First-principles data

* CO adsorbed on Br-terminated Si(100)-(2×1) with one Br per dimer atom, non-dissociative adsorption, θ = 0.85 nm⁻²: RPBE-D3//r2SCAN+rVV10 (remark: not checked against measurements) binding energy to the surface (negative if bound) -0.12 eV
* TiSi$_{2}$ (Cmcm), manganese substituting for titanium ($\mathrm{Mn_{Ti}}$), rich limits from the elemental reference phases or the onset of spontaneous vacancy formation, neglecting secondary compound phases: r2SCAN (remark: not checked against measurements) heat of solution of bulk manganese at the Ti-rich limit 1.84 eV, heat of solution of bulk manganese at the Si-rich limit 0.43 eV
* excess Al atom in non-crystalline TiB$_{2}$, geometry-optimized from the largest cavities, site average: r2SCAN (remark: this method missed its lab check; a learned potential made the glass; the glass settled further at some sites; an estimate, as the glass settled further at some sites; other atoms move most in some hops; single hops understate the barrier to diffusion) saddle-point solution energy of the lowest-barrier hop vs. bulk Al 2.36 eV
* gas-phase reaction MoCp2 + Si(NH2)(OSiH3)3 → MoH(NHSi(OSiH3)3)Cp2, second reactant: a molecular model of an amino group on oxide; surface modeled: silicon oxynitride: ωB97M-V//ωB97X-D3(BJ) (remark: not checked against measurements) H(TS) − H(separated reactants) at 298 K on the singlet (S = 0) surface 40.7 kJ/mol
* Si$_{0.5}$Ge$_{0.5}$(100)-(2×1):Cl (one Cl per dimer atom), etch step (*Ge)GeCl3 + H(g) → *Ge• + GeHCl3(g) (H• breaking the last Ge-Ge back bond; once the site has reacted with 2 Cl2), at a site with one Ge that starts bonded to Cl at 2.17, Cl at 2.17, Cl at 2.19 and Ge at 2.57 Å, whose 2.57 Å bond breaks, 1.22 nm² cell: RPBE//r2SCAN+rVV10 (remark: not checked against measurements; includes the strain of a crowded layer; may include the relief of strain in an etched pit; one random arrangement of the alloy) ΔE (separated reactants → separated products) -4.59 eV, ΔE$_{rxn}$ from isolated reactants to adsorbed products (before desorption) -4.41 eV, E$_{des}$ of the gaseous product -0.18 eV
* antipolar orthorhombic (Pbca) ZrO2 with Ge on 6.25% of the cation sites and Ce on 6.25% of the cation sites, stress-free, one quasi-random Zr28Ge2Ce2O64 cell: PBEsol (remark: not checked against measurements) theoretical band gap E$_{g}$ (counting any defect levels) 1.98 eV
* reaction CH4* → CH3* + H* on Ru/Si-terminated CsCl-type RuSi(110) precovered with 8.2 CH3 per nm², 0.97 nm² of surface per periodic cell: RPBE//rev-vdW-DF2 (remark: not checked against measurements; the surface itself rearranges; the layer rearranges into a higher form than its reference, and a lower one may exist) Δ$_{r}$E for separately adsorbed species 2.22 eV
* H$_{3}$PO$_{4}$-mediated Ge–O bond cleavage in Ge(GeH$_{3}$)(OH)$_{2}$–OGeH$_{3}$ in water, a cluster model of germanium's native oxide, 3 extra explicit H2O, [etchant] = 1 M, associative pathway: ωB97M-V/C-PCM//B3LYP-D4 (remark: this method missed its lab check; no saddle was found, so a constrained structure stands in for it) ΔG of TS2 vs. separated reactants (Ge–O cleavage, 25 °C) 23.7 kJ/mol
* wurtzite AlN, nitrogen–scandium complex ($\mathrm{N_{i}}$–$\mathrm{Sc_{Al}}$), charge -3, atom: Sc with 5 N at 2.10 to 2.14 Å, part of the defect: HSE06 ΔSCF on r2SCAN geometries (remark: such values missed their lab check, which had only other elements) Sc 2p BE shift referenced to the scandium-on-aluminum defect with charge 0 -2.33 eV
* CH$_{3}$CH(CH$_{3}$)NC(CH$_{2}$)NCH(CH$_{2}$)CH$_{2}$* → CH$_{3}$C(CH$_{3}$)NC(CH$_{2}$)NCH(CH$_{2}$)CH$_{2}$* + H* on the Ni/Si-terminated NiSi(010) surface (lattice parameters b < a < c): r2SCAN+rVV10//rev-vdW-DF2 (remark: not checked against measurements) Δ$_{r}$E for separately adsorbed species 0.15 eV
* reaction Ir(acac)(CO)2* + H* → Ir(CO)2* + Hacac* on Ir(100), Hacac: acetylacetone (enol), acac: acetylacetonate: rev-vdW-DF2 (remark: this method puts whole depositions too far uphill) Δ$_{r}$E for separately adsorbed species -0.46 eV
* TiN (Fm-3m), ordered alloy with Cu substituting for 1 of 8 Ti atoms, electrically neutral R3m cell of Ti$_{7}$CuN$_{8}$, tensile test along [100], fully relaxed apart from the imposed strain: r2SCAN (remark: the cell distorts with no load, and only one orientation of that was followed) Cu-N bond length (most elongated bond of this type) under a tensile strain of 8.8% 2.939 Å, Cu-N bond length (most elongated bond of this type) under a tensile strain of 9.4% 2.968 Å, Cu-N bond length (most elongated bond of this type) under a tensile strain of 10% 2.987 Å
* intermediate of the gas-phase oxidative addition Rh(EtCp) + PH3 → RhH(EtCp)(PH2), triplet, both the breaking and the forming bonds present: r2SCAN-D4//ωB97X-D3(BJ) (remark: not checked against measurements) ΔH(298 K) relative to separated reactants -159.2 kJ/mol
* amorphous In-Ga oxide (In:Ga = 1:2), O atom (bonded to 2 In and 2 Ga at 1.83 to 2.33 Å), defect-free, quenched sample 3: r2SCAN with semicore states (remark: such values missed their lab check; a learned potential made the glass) ¹⁷O quadrupolar coupling constant C_Q -2.31 MHz
* Me3SiNMe2/bare IrO$_{2}$(110), non-dissociative adsorption, θ = 0.83 nm⁻²: r2SCAN+rVV10 (remark: this method missed its lab check; distant slab atoms move, so it may depend on the cell's size; the thin slab distorts; at best metastable, as a reacted form is lower in r2SCAN+rVV10) binding energy to the surface (negative if bound) -2.95 eV
* clean Ge(100)-p(2×2) with buckled dimers, C atom (bonded to 2 H and C, and to Ge of the surface; one of 2 alike) of intact adsorbed C2H4, θ = 0.78 nm⁻²: PBEsol ΔSCF on r2SCAN+rVV10 geometries (remark: not checked against measurements) chemical shift ΔE$_{b}$ of the carbon 1s binding energy relative to carbon bonded to 2 hydrogen atoms and to carbon in C$_{2}$H$_{4}$ vapour -2.31 eV
* an extra Ca atom in amorphous HfO2, charge +2, Fermi level at mid-gap, mean over cells' lowest sites: r2SCAN+rVV10 on r2SCAN geometries (remark: not checked against measurements; a learned potential made the glass) solution energy referenced to bulk Ca -4.22 eV, solution energy relative to a free Ca atom -6.45 eV
* reactant-side complex (gas-phase protolysis, WCl$_{4}$F + HF → WCl$_{3}$F$_{2}$ + HCl), 2S+1 = 2: ωB97X-D3(BJ) S$_{rel}$ (298 K, 1 bar, separated reactants as zero) -123.3 J/(mol K), net Hirshfeld charge on the first reactant moiety -0.14 e, sum of atomic spin populations over the first reactant 0.99
* hydroxylated α-Al$_{2}$O$_{3}$(0001) surface (15.3 bridging OH nm⁻²), reaction Co(CO)3(NO) → Co(CO)2(NO)* + CO (neutral ligand's displacement), cell cross-section 1.37 nm² parallel to the surface: transition-state theory on RPBE//r2SCAN+rVV10 (remark: not checked against measurements) log10 of the gas-surface reaction rate in s⁻¹ per free site at a reactant gas pressure of 1 Torr and 100 °C -24.4, log10 of the gas-surface reaction rate in s⁻¹ per free site at a reactant gas pressure of 1 Torr and 200 °C -18.9, log10 of the gas-surface reaction rate in s⁻¹ per free site at a reactant gas pressure of 1 Torr and 300 °C -15.2, log10 of the gas-surface reaction rate in s⁻¹ per free site at a reactant gas pressure of 1 Torr and 400 °C -12.7
* intermediate of the gas-phase ligand exchange Si(CH3)3(N(CH3)2) + SiCl(CH3)3 → SiCl(CH3)2(N(CH3)2) + Si(CH3)4, singlet, whose only reacting bonds are the old Si-C and the new Si-C: PW6B95-D3(BJ)//ωB97X-D3(BJ) (remark: not checked against measurements) ΔH(298 K) relative to separated reactants 182.4 kJ/mol
* amorphous SiO$_{2}$ surface bearing 1.4 free OH groups per square nanometer, etch step (*O)2SiF2 + HF(g) → (*O)SiF3 + *OH (HF breaking the Si-O back bond, with a neighbouring group of the surface as the proton's relay; once the site has reacted with 1 HF), 1.45 nm² slab cell, reaction at the Si with starting bonds of 1.58 and 1.58 Å to F and 1.59 and 1.60 Å to O, of which the 1.60 Å one is cleaved: HSE06-D3(BJ)//r2SCAN+rVV10 with a CCSD(T) cluster correction (remark: not checked against measurements; one patch of a glass that a learned potential made; one site of one small amorphous model; other bonds change too; the surface is metastable, as it has a lower form) energy of reaction (infinitely separated reactants to product) 0.05 eV
* single Ru atom adsorbed on a pseudomorphic Co bilayer on Rh(111): r2SCAN+rVV10 (remark: this method missed its lab check on metal adatoms; a lower site may have been missed; it's partly embedded in the top layer; functionals disagree on its spin; the added element's arrangement is assumed) E$_{ads}$ (vs. isolated atom, negative = bound) -5.386 eV
* amorphous ternary oxide containing gallium and zinc in a mole ratio of 1 to 5, Zn atom (bonded to 4 O; 2.48 Å from the defect) at an O vacancy holding two H (charge +2; as one H on metal and a hydroxyl; the missing O was bonded to 1 Ga and 3 Zn; nearest metals Ga at 1.8 Å, Zn at 1.9 Å, Zn at 2.5 Å, Ga at 3.2 Å and Zn at 3.2 Å): r2SCAN (remark: not checked against measurements; a learned potential made the glass; without the cell's charged background, about 0.2 eV higher per unit of positive charge; with the core hole its sign may differ) Zn 1s binding energy shift in the initial-state approximation, relative to the Zn mean in the pristine film -0.22 eV, change in the atom's initial-state Zn 1s binding energy on introducing the defect 0.14 eV
* Sb$_{2}$Te$_{3}$, primary Sb recoil, tetradymite, 140-atom cell, T = 0 K, lattice relaxed with r2SCAN+rVV10, knock-on atom with 6 Te neighbours, direction about 3° from pointing straight at one of them, 3° from pointing straight at a bonded neighbour, 54° to the c axis, 0.1 Å miss distance from the Te atom 3.0 Å ahead, one MD trajectory, recoil energy 14.3 eV: r2SCAN (remark: not checked against measurements) stored energy of the relaxed damage 3.24 eV
* zinc blende GaAs (F-43m), iridium substituting for gallium ($\mathrm{Ir_{Ga}}$), charge 0, spin 1, about Cs symmetry, nucleus: Ga with 4 As at 2.45 to 2.49 Å, 3.99 Å from the atom with the most spin, mean of 2 alike: HSE06 (remark: the ground state is unsure; the isotropic part lacks core polarization) gallium-69 hyperfine parameter along the principal axis of weakest coupling 34.5 MHz, ⁶⁹Ga principal hyperfine coupling constant (second largest in magnitude) 34.6 MHz, largest-magnitude principal value of the ⁶⁹Ga hyperfine tensor 40.8 MHz
* gas-phase BHCl$_{2}$···AlH$_{3}$ adduct formed prior to ligand exchange to BH$_{2}$Cl and AlH$_{2}$Cl, spin singlet: ωB97M-V//ωB97X-D3(BJ) (remark: not checked against measurements) ΔH(298 K) relative to separated reactants -79.2 kJ/mol
* amorphous Ru$_{50}$Ti$_{50}$ with one Ti atom replaced by Au, averaged over the different sites: PBEsol on r2SCAN geometries (remark: not checked against measurements; a learned potential made the glass; only 1 site gave a value) E$_{sub}$ with μ_Au and μ_Ti set to the bulk elements 0.85 eV
* monoclinic ZrO$_{2}$, cobalt substituting for zirconium ($\mathrm{Co_{Zr}}$), charge -1, spin 2, about C1 symmetry, nucleus: O with 1 Co at 1.89 Å and 2 Zr at 2.06 to 2.16 Å, 1.89 Å from the atom with the most spin: PBEsol on HSE06 geometries isotropic hyperfine interaction with the oxygen-17 nucleus -16.9 MHz, anisotropic ¹⁷O hyperfine coupling constant b (A∥ = a + 2b) -3.31 MHz, e²qQ/h for ¹⁷O -1.86 MHz, atomic spin population (Voronoi partitioning) 0.246 electrons
* shorted Hf$_{0.5}$Zr$_{0.5}$O$_{2}$ FeCAP (Pca21 phase, (001) orientation) with TaC(110) on both sides, 8 cation planes thick, ordered alloy, rock-salt TaC strained to fit the film, abrupt single-domain model, polarization counted from cubic fluorite, at the interface that the polarization points away from: r2SCAN+rVV10 (remark: not checked against measurements; the film reconstructed here) surface density of contacts between the film's Hf and the electrode's Ta 11.4 per nm², d$_{min}$(Hf_film–Ta_electrode) 2.97 Å, average length of interfacial contacts between Hf atoms of the film and Ta atoms of the electrode 3.55 Å
* Si (Fd-3m) with Mn on 3.12% of the Si sites (1.5×10²¹ cm⁻³), periodic array of neutral dopants, at the undoped r2SCAN lattice, no spin-orbit coupling: HSE06 on r2SCAN geometries (remark: not checked against measurements) theoretical host bandgap before doping 1.142 eV
* arsenic vacancy near the interface between HfO$_{2}$ and In-terminated InAs(001), 1.9 Å into the InAs from interface 1, the upper cation-terminated (001) face of InAs against HfO$_{2}$, site bonded to 4 In: HSE06 (remark: one site in one model) net spin magnetic moment in charge state +2 1 μB, R$_{min}$(In-In) across the vacancy (charge +2) 4.57 Å, highest Hirshfeld atomic spin density, on In, q = +2 0.46 μB
* GaP (F-43m) with Se on 6.25% of the P sites (1.5×10²¹ cm⁻³), periodic array of neutral dopants, at the undoped r2SCAN lattice, no spin-orbit coupling: r2SCAN (remark: not checked against measurements) ΔE$_{V}$ on doping (host-core aligned) -0.112 eV, valence-band-edge spectral weight after doping 98 %, percentage contribution of selenium to the valence band maximum (VBM) 3.7 %, conduction-band shift ΔE$_{c}$ relative to the undoped crystal, aligned at the host cores -0.124 eV, Bloch spectral weight of the CB edge 81 %, fraction of the conduction band edge state on selenium 5.2 %